DFT results

Calculations on BaCaCu4Si4 in Cmmm with HSE06 hybrid DFT (remark: without LO-TO splitting) yield a highest zone-center phonon frequency of 365 cm-1.

With r2SCAN meta-GGA, we obtain for SrCaAl4O8 in F-43m a hole mass (harmonic mean over directions) of 2.455 m_e.

With r2SCAN meta-GGA, we obtain for K2CuF2Br2 in C2/m (remark: doubtful: two programs disagree under PBEsol) a calculated band gap of 0.85 eV.

With optB86b-vdW, we obtain for ordered Si0.5Ge0.5O2 in Pnc2 a formation energy of -2.31 eV/atom.

With DFT (PBEsol), we obtain for RbAgAsCl6 in C2 a bulk modulus of 12 GPa.

Calculations on MgAgPdZn in F-43m with MACE-MPA-0 (machine-learned potential) yield a volume of 16.1 Å³/atom.

Calculations on SnPt2SSe5 in P3m1 with MS0 (remark: doubtful: it includes the strain energy of another functional's geometry) yield a formation energy of -0.36 eV/atom.

With DFT (PBEsol), we obtain for NbTi2Mo5 in I4/mmm a density of states within about 0.2 eV of the Fermi level of 1.009 states/eV per atom, a shear modulus (Hill average) of 59.89 GPa, a Young's modulus (Hill average) of 164.9 GPa, an elastic constant C11 of 352.1 GPa, an elastic constant C12 of 155.9 GPa and an elastic constant C13 of 159.3 GPa.

Calculations on Ag2AlAsS4 in P1 with DFT (PBEsol) yield a bulk modulus of 46 GPa.

Calculations on RbKNaSb in P63mc with BLYP yield a formation energy of -0.52 eV/atom.

With PET-OMat-S (machine-learned potential), we obtain for Pb2SnSSe2 in P-3m1 a volume of 28.3 Å³/atom.

With r2SCAN meta-GGA, we obtain for Hf4InGaO2 in P-6m2 a volume of 15.9 Å³/atom.

Calculations on ScZrF6 in Fm-3m with r2SCAN meta-GGA yield a lattice constant a of 8.247 Å, a density of 2.962 g/cm³ and a mean distance to the nearest neighbour of 2.054 Å.

With DFT (PBEsol), we obtain for ScNbC2 in R-3m a volume of 11.5 Å³/atom.

With LAK, we obtain for GaAlAsSb in R3m a calculated band gap of 0.00 eV.

With MACE-MPA-0 (machine-learned potential), we obtain for PtAg2Cu4 in I4/mmm a lowest optical phonon at the zone centre (negative if imaginary) of 34.34 cm⁻¹.

With r2SCAN+SOC, we obtain for Ta2Co in I4/mcm (-3% (001) biaxial strain) a density of states within about 0.2 eV of the Fermi level of 0.805 states/eV per atom, an energy relative to the unstrained cell of 41.91 meV/atom and a mean in-plane stress, positive in tension of -15.19 GPa.

With DFT (PBEsol), we obtain for B2 TiCo in Pm-3m (+4.5% shear strain between [001] and [110]) (remark: without LO-TO splitting) a highest zone-center phonon frequency of 246 cm-1.

Calculations on MgZn2Ga2O6 in R3m with r2SCAN+D3(BJ) yield a hole mass (harmonic mean over directions) of 1.417 m_e.

Calculations on AgTaCl6 in R-3 (+0.75% biaxial strain in the (0001) plane) with BEEF-vdW yield an energy relative to the unstrained cell of 0.011 meV/atom and a mean in-plane stress, positive in tension of 0.207 GPa.

With DFT (PBEsol), we obtain for Y2PtAl in Amm2 a Poisson's ratio (Hill average) of 0.376, a longitudinal speed of sound in a polycrystal of 3.966 km/s, a transverse speed of sound in a polycrystal of 1.770 km/s and an elastic Debye temperature of 209.3 K.

With rev-vdW-DF2, we obtain for Sc2Ag3 in I4/mmm a formation energy of -0.30 eV/atom.

With DFT (PBEsol), we obtain for RbNaGe2H6 in Pm (using the KNaGe2H6 cell parameters) a static dielectric constant of 10.5.

Calculations on NiAgAl2 in Fm-3m with DFT (PBEsol) (remark: without LO-TO splitting) yield a highest zone-center phonon frequency of 279 cm-1.